1. In6O12W (space group R-3), oxygen-site vacancy, Wyckoff position 18f (0.02, 0.18, 0.88): r2SCAN with HSE06 band edges (remark: further charges may be stable) number of unpaired electrons (q = +2) 0.00, number of unpaired electrons (q = +1) 1, number of unpaired electrons (q = 0) 0.00
2. AgNb3O8 (space group Ibam), interstitial Nb: r2SCAN with HSE06 band edges (remark: further charges may be stable) number of unpaired electrons (q = +5) 0.00, number of unpaired electrons (q = +4) 1, number of unpaired electrons (q = +2) 1, number of unpaired electrons (q = +1) 0.00
3. BaNi2Ge2 (space group Pnma), dilute B solute on Ge's site: r²SCAN (remark: with a chemical potential of -0.98 eV for the replaced atom) solution enthalpy referenced to the pure solute element -0.11 eV
4. PbFCl-type FNdSe(001) slab, terminated by Se over Nd, from the bulk band edges: r²SCAN (remark: 4f levels left out) valence band maximum below the vacuum level 6.37 eV
5. monoclinic zirconia (space group P21/c), defect pair of a fluorine interstitial defect and a titanium-on-zirconium substitution: HSE (remark: Ti_Zr–F_i can rearrange into a lower defect) transition level ε(−1/−2) measured from the VBM 3.88 eV, transition level ε(−1/−2) measured down from the CBM 1.33 eV
6. AlGa3O6(001) slab (space group P-1), terminated by 2 O over GaAl, from the bulk band edges: HSE valence band maximum below the vacuum level 9.18 eV
7. Mo3S4(010) slab (space group P-1), terminated by S over S, S, 2 Mo and 2 Mo: r²SCAN E_vac − E_F 5.41 eV
8. Ti3Si0.25As0.75 (space group P42/n), randomly mixed alloy: r²SCAN average nearest-neighbor distance d(Ti–Si) 2.60 angstrom, average nearest-neighbor distance d(Ti–As) 2.62 angstrom